B3LYP-D4/C-PCM run on second intermediate in In–As bond cleavage of In(OH)2(H2O)-AsH2 (InAs cluster model) by HBr in water, 3 further explicit waters, etchant at 1 mol/L, its parts already together, a path on which the metal first binds the new group; at this point: with the bond whole and a new group other than water on the metal finished: In–As distance to the leaving group = 2.667 angstrom, internuclear separation R(In–Br) of the new bond = 2.668 angstrom, angle of the new bond relative to the bond to the leaving group = 99 °
B3LYP-D4/C-PCM run on intermediate in the aqueous cleavage of the In-As bond of In(OH)2(H2O)-AsH2 (a cluster model of InAs) by water, 3 further explicit waters, in pure water, hydrolysis; at this point: with the bond whole and no new group other than water on the metal finished: In–As distance to the leaving group = 2.791 angstrom
B3LYP-D4/C-PCM run on the second intermediate in the aqueous cleavage of the In-As bond of In(OH)2(H2O)-AsH2 (a cluster model of InAs) by HF2⁻, 3 further explicit waters, etchant at 1 mol/L, a path on which the metal first binds the new group; at this point: with the bond whole and a new group other than water on the metal finished: In–As distance to the leaving group = 2.794 angstrom, internuclear separation R(In–F) of the new bond = 2.121 angstrom, angle of the new bond relative to the bond to the leaving group = 169 °